Computed values

LaLuY2O6 (Pm), +1% uniaxial strain along [100] by PBEsol => ΔE vs. the undeformed cell 0.518 meV atom⁻¹, uniaxial stress (tension positive) 1.210 GPa
YScInN3 (I4mm), +1.6% biaxial strain in the (001) plane, other dimensions held by PET-OMat-S (machine-learned potential) => ΔE vs. the undeformed cell 7.481 meV atom⁻¹, average in-plane stress (σxx + σyy)/2 (tensile > 0) 5.418 GPa
BN (P6̄m2, No. 187), uniaxial strain ∥ [0001]: +0.5% by vdW-DF-cx => ΔE vs. the undeformed cell 0.033 meV atom⁻¹, uniaxial stress (tension positive) 0.243 GPa
LiNbO₂ (P6₃/mmc, No. 194), +2% biaxial strain parallel to (101̄0) by PBEsol => ΔE vs. the undeformed cell 8.044 meV atom⁻¹, average in-plane stress (σxx + σyy)/2 (tensile > 0) 6.569 GPa
La₃Tl₃S₃TeSe₂ (Cm, No. 8), +5.4% shear, axes [100] and [010] by MACE-MPA-0 (machine-learned potential) => ΔE vs. the undeformed cell 6.213 meV atom⁻¹, shear stress τ 1.137 GPa
Ba₂LaNbO₆ (C2/m, No. 12), uniaxial strain ∥ [100]: +1% by PBEsol => ΔE vs. the undeformed cell 0.744 meV atom⁻¹, uniaxial stress (tension positive) 1.498 GPa
chalcopyrite AgTlSe₂, -1.5% biaxial strain parallel to (100) by PBEsol => ΔE vs. the undeformed cell 1.427 meV atom⁻¹, average in-plane stress (σxx + σyy)/2 (tensile > 0) -0.539 GPa
alpha-SnS (Pnma), -0.75% biaxial strain in the (001) plane by PET-OMat-S (machine-learned potential) => ΔE vs. the undeformed cell 0.225 meV atom⁻¹, average in-plane stress (σxx + σyy)/2 (tensile > 0) -0.181 GPa
cassiterite (SnO₂), uniaxial strain ∥ [110]: -0.8% by PET-OMat-S (machine-learned potential) => ΔE vs. the undeformed cell 0.771 meV atom⁻¹, uniaxial stress (tension positive) -2.450 GPa
Si2CGe (I-42d), -1.5% biaxial strain in the (001) plane by LDA => ΔE vs. the undeformed cell 5.170 meV atom⁻¹, average in-plane stress (σxx + σyy)/2 (tensile > 0) -3.836 GPa
AlGa₂P₂Sb (Cm, No. 8), +1% biaxial strain parallel to (100) by LDA => ΔE vs. the undeformed cell 2.281 meV atom⁻¹, average in-plane stress (σxx + σyy)/2 (tensile > 0) 1.609 GPa
rocksaline MgMoN₂, -4.5% biaxial strain parallel to (101̄0) by SevenNet-0 (machine-learned potential) => ΔE vs. the undeformed cell 63.35 meV atom⁻¹, average in-plane stress (σxx + σyy)/2 (tensile > 0) -23.83 GPa
Ga2TeSe (R3m), -1.5% biaxial strain in the (0001) plane by rev-vdW-DF2 => ΔE vs. the undeformed cell 4.039 meV atom⁻¹, average in-plane stress (σxx + σyy)/2 (tensile > 0) -1.415 GPa
Cd3Zn2Te5 (R3m), +1.5% uniaxial strain along [11-20] by r2SCAN => ΔE vs. the undeformed cell 1.036 meV atom⁻¹, uniaxial stress (tension positive) 0.678 GPa
V₄Ni (C2/m, No. 12), +1.5% biaxial strain parallel to (001) by PET-OMat-S (machine-learned potential) => ΔE vs. the undeformed cell 4.042 meV atom⁻¹, average in-plane stress (σxx + σyy)/2 (tensile > 0) 3.438 GPa
ordered Mg₀.₄Cd₀.₆Te (R3m, No. 160), -3% biaxial (101̄0) strain at constant perpendicular cell length by r2SCAN => ΔE vs. the undeformed cell 18.27 meV atom⁻¹, average in-plane stress (σxx + σyy)/2 (tensile > 0) -2.993 GPa
K₂Cd₂OSe₂ (C2/m, No. 12), +3% biaxial (010) strain at constant perpendicular cell length by r2SCAN => ΔE vs. the undeformed cell 8.619 meV atom⁻¹, average in-plane stress (σxx + σyy)/2 (tensile > 0) 1.696 GPa
rocksalt TiN (Fm3̄m, No. 225), -1% biaxial strain parallel to (111) by GFN1-xTB (tight binding) => ΔE vs. the undeformed cell 1.932 meV atom⁻¹, average in-plane stress (σxx + σyy)/2 (tensile > 0) -4.001 GPa
SrLaO₄ (Cm, No. 8), +2.25% biaxial (100) strain at constant perpendicular cell length by PBEsol => ΔE vs. the undeformed cell 7.392 meV atom⁻¹, average in-plane stress (σxx + σyy)/2 (tensile > 0) 3.102 GPa
Cd₄Zn₂Se₂Te₃S (P1, No. 1), -1% biaxial strain parallel to (100) by Stillinger-Weber (force field) => ΔE vs. the undeformed cell 1.978 meV atom⁻¹, average in-plane stress (σxx + σyy)/2 (tensile > 0) -1.127 GPa
Co₂Ni₃Ag (P4/mmm, No. 123), +0.75% biaxial strain parallel to (001) by SevenNet-0 (machine-learned potential) => ΔE vs. the undeformed cell 0.657 meV atom⁻¹, average in-plane stress (σxx + σyy)/2 (tensile > 0) 1.130 GPa
TiVMo₂O₆ (R3, No. 146), +3.6% biaxial (0001) strain at constant perpendicular cell length by PET-OMat-S (machine-learned potential) => ΔE vs. the undeformed cell 34.53 meV atom⁻¹, average in-plane stress (σxx + σyy)/2 (tensile > 0) 11.99 GPa
wurtzite CdS (P63mc), -1.5% uniaxial strain along [1-100] by r2SCAN => ΔE vs. the undeformed cell 0.942 meV atom⁻¹, uniaxial stress (tension positive) -0.695 GPa
zincblende GaN (F4̄3m, No. 216), uniaxial strain ∥ [111]: +0.75% by Stillinger-Weber (force field) => ΔE vs. the undeformed cell 0.622 meV atom⁻¹, uniaxial stress (tension positive) 2.346 GPa